First-principles data

hcp Hf, -1.5% biaxial strain in the (10-10) plane; GGA-PBEsol; lowest optical phonon at the zone centre (negative if imaginary): 79.11 cm⁻¹